Computed values

* Y6Al2N in Fm-3m: linear response in PBEsol electron-phonon coupling parameter λ_el-ph 0.394
* orthorhombic lanthanum platinum silicide La2Pt3Si in Pmm2: linear response in PBEsol electron-phonon coupling parameter λ_el-ph 0.62
* L12 zirconium trialuminide in Pm-3m, spin-orbit: if heavy: linear response in r²SCAN electron-phonon coupling parameter λ_el-ph 0.40
* TiNi3Al2 in P-3m1, spin-orbit: if heavy: linear response in r²SCAN electron-phonon coupling parameter λ_el-ph 0.18